DFT results

formula	system	theory	remark	min. Hf-Cl bond distance [Å]	max. Hf-Cl bond distance [Å]	Hf–As(surf) bond length [Å]	height z (z = 0 at the top heavy atom of the adsorbate-free surface) [Å]
bare In0.5Ga0.5As (110) substrate	Hf atom (bonded to 4 Cl, and to As of the surface) of intact adsorbed HfCl4, adsorption density 0.69 nm⁻²	r2SCAN+rVV10	the alloy is an ordered stand-in	2.32	2.50	2.67	1.9